Calculated properties

With DFT (r2SCAN), we obtain for YNi₂RuB (P4/mmm, #123) a bulk resistivity times mean free path along the axis where the product is largest of 59.7 ×10⁻¹⁶ Ω m².

With r2SCAN+rVV10 shifted to the HSE06 gap, we obtain for U2O3Br4 (C2/m) a refractive index along the b axis at 589 nm of 1.95, a n at 589 nm along the indicatrix axis 31° from the crystallographic c axis of 1.96 and a refractive index at 589 nm in a direction 13° from the a axis of 2.17.